First-principles data

Calculations on the O atom (of those within 4 Å) whose 1s level changes most at an O vacancy (charge 0) in amorphous indium gallium zinc oxide with an atomic ratio of In:Ga:Zn = 1:1:4 with r²SCAN with half a core hole (remark: such values missed their lab check; a learned potential made the glass; some sites may ionize in a larger cell; some sites include a lasting rearrangement of the glass) yield a shift of the centroid of the O K-edge absorption (relative to the same atom without the defect, mean over the 3 sites where it's bonded to 1 In, 1 Ga and 2 Zn) of -0.20 eV and a shift of the centroid of the O K-edge absorption (relative to the same atom without the defect, mean over the 5 sites where it's bonded to 4 Zn) of -0.24 eV.
With r²SCAN with a full core hole, we obtain for the O atom (of those within 4 Å) whose 1s level changes most at an O vacancy (charge 0) in amorphous Ga-Zn oxide (Ga:Zn = 5:1) (remark: such values missed their lab check; a learned potential made the glass; some sites include a lasting rearrangement of the glass) a shift of the centroid of the O K-edge absorption (relative to the same atom without the defect, mean over the 7 sites where it's bonded to 3 Ga) of -0.06 eV and a shift of the centroid of the O K-edge absorption (relative to the same atom without the defect, mean over the 3 sites where it's bonded to 3 Ga and 1 Zn) of -0.09 eV.
With LAK with a full core hole on r²SCAN geometries, we obtain for the O atom (of those within 4 Å) whose 1s level changes most at an O vacancy (charge +2) in amorphous indium gallium zinc oxide with an atomic ratio of In:Ga:Zn = 10:1:1 (remark: such values missed their lab check; a learned potential made the glass; some sites aren't minima in HSE06; some sites include a lasting rearrangement of the glass) a shift of the centroid of the O K-edge absorption (relative to the same atom without the defect, mean over the 8 sites where it's bonded to 3 In and 1 Zn) of -0.36 eV and a shift of the centroid of the O K-edge absorption (relative to the same atom without the defect, mean over the 10 sites where it's bonded to 4 In) of -0.06 eV.